- OsSi$_{2}$(100) (space group C2/m): r2SCAN surface energy σ 1.91 J/m2
- Ba$_{3}$Te$_{2}$O$_{9}$ (space group P6$_{3}$/mmc): HSE06 theoretical E$_{g}$ 4.70 eV